Computed values

Calculations on molybdenum on the Al sublattice at the Σ3 (112)[1-10] symmetric tilt grain boundary in NiAl with the CsCl structure (1.24 solute atoms per nm²) with r2SCAN + Landauer transport (remark: this method missed its lab check on pure metals' clean boundaries; may not be converged) yield a segregation-induced change in GB specific resistance of 0.301 fΩ m², an area-normalized resistance of 0.592 fΩ m², a mean electron reflectivity of 38.2 % and a Landauer conductance per unit area of 0.6462 ×10¹⁵ S/m². Calculations on a full inhibitor layer of 2,2,6,6-tetramethyl-3,5-heptanedione (enol) (bound by Hthd → C11H19O2* + ½ H2) on bare Cu(111) (1.48 nm² cell, 1.3 molecules per nm²) with optB88-vdW//r2SCAN+rVV10 (remark: r2SCAN+rVV10 missed its lab check on layers' densities and losses) yield an average reaction energy per molecule of -0.70 eV and a ΔE for re-adding the most weakly bound molecule to the layer of -0.72 eV. With HSE06 on r2SCAN+rVV10 geometries, we obtain for layered hexagonal (held flat) GaN with Zn on 8.33% of the cation sites and O on 8.33% of the anion sites (stress-free, one quasi-random Ga44Zn4N44O4 cell) (remark: this method missed its lab check) a theoretical bandgap (counting any defect levels) of 2.6 eV. With ωB97M-V//ωB97X-D3(BJ), we obtain for gaseous CBrI (name: bromoiodomethylene) an E(cation, optimized) − E(cation, neutral geometry) of -0.73 eV and an energy change on structural relaxation of the anion after vertical electron attachment of -0.31 eV. Calculations on the reaction SiCl3F* → SiCl3* + F* on Ru/Si-terminated CsCl-type RuSi(110) with harmonic transition-state theory on r2SCAN+rVV10//rev-vdW-DF2 (remark: the same calculation in rev-vdW-DF2 missed its lab check on barriers; the path may rise further; only an estimate, as no saddle converged) yield a log10 of the forward rate constant in s⁻¹ at 200 °C of 3.5, a log10 of the forward rate constant in s⁻¹ at 300 °C of 5.0, a log10 of the forward rate constant in s⁻¹ at 400 °C of 6.1, a log10 of the backward rate constant in site⁻¹ s⁻¹ at 300 °C and unit coverages of 0.5 and a log10 of the probability of reaction per surface impingement from the gas at 300 °C of -7.2. Calculations on slip by [0001] on (10-10) in CdSe (P63mc) (between atomic planes 2.51 Å apart) with PBEsol on r2SCAN geometries (remark: not checked against measurements; a relaxation didn't converge; the crystal came apart on this path, so it's no barrier to slip) yield an unstable SFE with out-of-plane relaxation only of 977 mJ/m². With r2SCAN+rVV10, we obtain for P42/nmc HfO<sub>2</sub> containing 3.12 cation% Y, 3.12 cation% Gd and compensating vacancies on 1.56% of O sites (stress-free, one quasi-random Hf30YGdO63 cell) a CN_eff(Y) of 7.6, a mean bond length of yttrium atoms of 2.307 angstrom, a CN_eff(Hf) of 6.7, a mean bond length of hafnium atoms of 2.141 angstrom, a CN_eff(Gd) of 7.8 and a mean bond length of gadolinium atoms of 2.346 angstrom. Calculations on the fragmentation of gaseous AlCl2(NH2)⁺ to AlCl(NH2)⁺ and a neutral Cl atom with ωB97M-V//ωB97X-D3(BJ) (remark: not checked against measurements) yield an E<sub>diss</sub> at 0 K of 2.43 eV. Calculations on Cu on C's site in C (Fd-3m) (charge 0, spin 3/2, about Td symmetry, nucleus: C with 4 C at 1.53 to 1.55 Å, 3.92 Å from the atom with the most spin, mean of 12 alike) with HSE06 hybrid DFT yield an A<sub>iso</sub>(¹³C) of 9.03 MHz, a ¹³C anisotropic hyperfine parameter b (A∥ = a + 2b) of 1.51 MHz, a spin-up minus spin-down electron count in the atom's Voronoi cell of 0.032 electrons, an atomic s spin population ρ<sub>s</sub> (PAW sphere) of 0.004 electrons and a p-orbital spin population in the atom's PAW sphere of 0.020 electrons. Calculations on gaseous CdF2 (name: cadmium difluoride) with B2GP-PLYP-D3(BJ)//ωB97X-D3(BJ) (remark: not checked against measurements) yield an adiabatic ionisation energy of 12.93 eV, an EA_vert of 0.65 eV, an electron affinity (adiabatic) of 1.37 eV and a vertical detachment energy of the anion of 2.53 eV. With HSE06 on r2SCAN geometries, we obtain for an O atom (bonded to 2 Ga and 1 Zn; 2.92 Å from the defect) at an O vacancy holding two H (charge +2; as one H on metal and a hydroxyl; the missing O was bonded to 2 In, 1 Ga and 1 Zn; nearest metals Ga at 1.9 Å, Zn at 2.1 Å, In at 2.3 Å, In at 2.5 Å and Zn at 3.3 Å) in amorphous phase of InGaZnO<sub>4</sub> (3 K/ps quench) (remark: such values missed their lab check; a learned potential made the glass) a ¹⁷O quadrupolar coupling constant C_Q of 5.54 MHz. With r2SCAN meta-GGA, we obtain for the H<sub>i</sub>-H<sub>i</sub> complex in A-type La<sub>2</sub>O<sub>3</sub> (charge +2, at a 4-fold site of O, C1 but nearly Cs symmetry, local vibrational mode: the 3rd highest of 6, a bend or wag of H across its bond to O) a fraction of the mode's kinetic energy on one of the two H atoms of the defect of 0.92, a fraction of the mode's kinetic energy on the other of the two defect H atoms of 0.06 and an angle of the mode eigenvector to the crystallographic c axis at one of the defect's two hydrogen atoms of 82 degrees. With HISS, we obtain for an O vacancy near the SiO<sub>2</sub>/Si<sub>3</sub>N<sub>4</sub> interface (1.5 Å into the amorphous SiO2 from interface 1, at a site bonded to 2 Si) (remark: one site in one model; includes a wider rearrangement of the stack; the carrier is trapped on other atoms nearby; not converged with the cell's size; the same calculation in HSE06 missed its lab check) a U_eff (q = +1) of -2.19 eV. Calculations on an O atom (bonded to 2 Ga and 1 Zn; 3.67 Å from the defect) at an O vacancy (charge 0; the missing O was bonded to 1 In, 1 Ga and 1 Zn; nearest metals Ga at 1.6 Å, Zn at 1.6 Å, In at 2.0 Å, In at 3.5 Å and Ga at 3.6 Å) in amorphous 2:1:2 indium-gallium-zinc oxide with r2SCAN meta-GGA (remark: such values missed their lab check; a learned potential made the glass) yield a ¹⁷O quadrupolar coupling constant C_Q of 4.40 MHz and a η (EFG) of 0.22. Calculations on the first intermediate in the aqueous oxidation of the Si-Si bond of Si(OH)3-SiH3 (a cluster model of silicon) by H2O2 with HCl (3 further explicit waters, etchant at 1 mol/L, its parts already together, multistep oxidation; at this point: adduct) with ωB97M-V/SMD//B3LYP-D4 yield a Wiberg bond order (WBO) of the silicon–silicon bond to the leaving group of 0.90, an IAO charge on the central Si atom of 1.50 e and an IAO-derived partial atomic charge on the Si being displaced of 0.31 e. Calculations on the reaction Ti(CH3CH(CH3)O)2* → Ti(CH3CH(CH3)O)* + CH3CH(CH3)O* on N/Ti-terminated TiN(100) with r2SCAN+rVV10//rev-vdW-DF2 (remark: the same calculation in rev-vdW-DF2 missed its lab check) yield an E<sub>a</sub> from the adsorbed reactant of 2.17 eV. Calculations on an O dangling bond (backed by two Al) with F in place of the O near the interface of amorphous Al2O3 on monolayer MoS2 (2.0 Å into the amorphous Al2O3 from interface 2) with r2SCAN+rVV10 (remark: one site in one model; not checked against measurements) yield a passivation reaction energy (negative if exothermic) exchanging atoms with F2 molecules and O2 molecules (Fermi level at mid-gap of monolayer MoS2) of -2.64 eV. Calculations on the band of the wag of SiH2 bonded to two O (mixed with the bend of OH bonded to Si; antisymmetric Si-O stretch of O bonded to two Si; one mode per cell) at the reacting site after the step O-H* + O-SiH3* → (O)2SiH2* + H2 (earlier: SiH3(NiPr2) binds at O-H and loses NiPr2 as HNiPr2) on amorphous SiO2 with 4.1 OH per nm² (1.5 nm² cell) with r2SCAN+rVV10 (remark: not checked against measurements; one small patch, and a learned potential made the glass; the product may have lower forms) yield an out-of-plane IR intensity per cell of 12 km/mol. Calculations on an isolated system of one neutral silicon atom and one neutral platinum atom (lowest electronic state found, classical scattering by the repulsive part of the potential, by centre-of-mass energy) with scalar-relativistic MP2 (remark: not checked against measurements) yield a cross section for momentum transfer at an energy of 100 eV of 3.91 Å², a cross section for momentum transfer at an energy of 300 eV of 2.49 Å² and a cross section for momentum transfer at an energy of 1000 eV of 1.31 Å². With r2SCAN meta-GGA, we obtain for an isolated Ga atom dissolved in bond-switching-generated amorphous SiO<sub>2</sub> of standard density (charge +1, mean over cells) (remark: the glass is a bond-switching model) an atoms-in-molecules charge of Ga in the pre-migration state of 0.88 e, a total magnetization at the starting point of the migration path of 0 Bohr magnetons, a nearest-neighbor distance of Ga in the initial state of migration of 2.51 angstrom and a network deformation energy of the glass in the initial configuration of the diffusion hop of 0.30 eV. Calculations on wurtzite AlN with 33.3% In on the cation sublattice ((0001) film at +3% biaxial strain, one quasi-random Al32In16N48 cell) with DFT (PBEsol) (remark: the same calculation in r2SCAN+rVV10 missed its lab check) yield an electronic dielectric constant in the basal plane of 5.66 and a high-frequency dielectric constant parallel to the c axis of 5.88. Calculations on polar o-HfO<sub>2</sub> with 9.38% of the cations replaced by Zn and 4.69% of the O sites left vacant as compensation (stress-free, one quasi-random Hf29Zn3O61 cell) with DFT-LDA (remark: not checked against measurements) yield a lattice constant a of 5.136 angstrom, a lattice constant b of 4.975 angstrom and a c lattice parameter of 5.005 angstrom. Calculations on the gas-phase dissociation VO(OiPr)⁻ → VO + OiPr⁻ with ωB97M-V//ωB97X-D3(BJ) (remark: not checked against measurements) yield an E<sub>diss</sub> at 0 K of 3.62 eV. With DFT-LDA, we obtain for Y-doped anatase TiO<sub>2</sub> with 2 Y substituting for Ti and 1 oxygen vacancy per 24 formula units (lowest arrangement found, stress-free) (remark: the same calculation in r2SCAN+rVV10 missed its lab check; the rutile cell can't hold a distortion that may lower it; these methods wrongly put other TiO2 phases below rutile) a total energy referenced to the rutile polymorph of -43.7 meV per formula unit. With rev-vdW-DF2//r2SCAN+rVV10, we obtain for bis(acetylacetonato)dioxomolybdenum adsorbed on a full inhibitor layer of aniline (bound by aniline → C6H6N* + ½ H2; 2.0 per nm²) on bare W(110) slab (1.48 nm² cell) (remark: not checked against measurements) an energy of molecular adsorption, with negative values meaning bound of -3.97 eV. Calculations on (cyclopentadienyl)tris(dimethylamido)hafnium adsorbed on a full inhibitor layer of acetic acid (bound by AcOH + NH2* → C2H3O2* + NH3; 4.3 per nm²) on amorphous Si<sub>3</sub>N<sub>4</sub> with surface densities of 4.3 NH<sub>2</sub> and 4.3 NH per nm² (1.16 nm² cell) with transition-state theory on HSE06-D3(BJ)//r2SCAN+rVV10 (remark: not checked against measurements; one patch of a glass that a learned potential made; the slab has a lower form; with estimated vibrations) yield an E<sub>a</sub>(molecular desorption, 250 °C) in the Arrhenius rate law of 0.79 eV, a log10 of the molecular desorption rate constant in s⁻¹ at 150 °C of 9.7, a log10 of the molecular desorption rate constant in s⁻¹ at 250 °C of 11.5 and a log10 of the molecular desorption rate constant in s⁻¹ at 350 °C of 12.7. With optB88-vdW//r2SCAN+rVV10, we obtain for the reaction Si-H* + MoO2Cl2 → Si-MoO2Cl* + HCl at a full inhibitor layer of butylphosphonic acid (bound by BuPO3H2 + H* → PC4H10O3* + H2; 5.1 per nm²), less one molecule per cell, on Si(100)-(2×1) with H-Si-Si-H surface dimers (one H per dimer atom) (1.18 nm² cell) (remark: not checked against measurements; a higher saddle may lie on the way; from a constrained structure, not a true saddle; the true top may be higher) a saddle-point energy relative to the isolated reactants of 2.02 eV, a barrier height measured from the adsorbed state of 3.00 eV and a transition-state destabilization by the inhibitor (positive if raised), inhibited minus uninhibited surface at their respective best sites of 1.45 eV. With DFT (PBEsol), we obtain for wurtzite AlN co-doped with Ca (16.7% of cation sites) and Zr (16.7% of cation sites) ((0001) film at +3% biaxial strain, one quasi-random Al32Ca8Zr8N48 cell, single domain) (remark: the same calculation in r2SCAN+rVV10 missed its lab check) a d<sub>33</sub>,f along the film normal of 18.90 pm/V. Calculations on the isolated neutral Os–Os diatomic system (lowest electronic state found, spin-unrestricted) with scalar-relativistic LDA (remark: unlike r2SCAN's) yield a net number of unpaired spins at a separation of 0.6 Å of 0.00, a net number of unpaired spins at a separation of 0.8 Å of 4, a net number of unpaired spins at a separation of 0.9 Å of 4 and a net number of unpaired spins at a separation of 2 Å of 2. Calculations on the Ge<sub>Ga</sub>-V<sub>N</sub> complex in GaN (charge 0, atom: Ga with 3 N at 1.96 to 1.98 Å, 1.8 Å from the defect) with HSE06 ΔSCF on r2SCAN geometries (remark: such values missed their lab check, which had only other elements) yield a Ga 2p binding energy shift with respect to the pristine bulk of -0.13 eV. With r2SCAN+rVV10, we obtain for the CsCl-type NiAl(110) / one sheet of 2H-TaS2 / CsCl-type NiAl(110) junction (listed from the bottom up, matched at 4:5:4 surface cells, strained by up to 1.4%, each crystal's close-packed rows turned from the last one's by 25° then 25°, taking the sheet's zigzag rows) (remark: an idealized interface) an interlayer spacing (between the lower NiAl and the 2H-TaS2) of 2.27 Å, a shortest Al-S distance (between the lower NiAl and the 2H-TaS2) of 2.51 Å, a shortest Al-Ta distance (between the lower NiAl and the 2H-TaS2) of 3.81 Å and a shortest Ni-S distance (between the lower NiAl and the 2H-TaS2) of 2.23 Å. Calculations on SiF/Mo(111) (1.2 nm² cell) with RPBE//rev-vdW-DF2 (remark: a forced packing, past saturation) yield an adlayer formation energy per adsorbate at 13.3 nm⁻², from HF(g), SiH<sub>4</sub>(g) and H<sub>2</sub>(g) of -1.60 eV.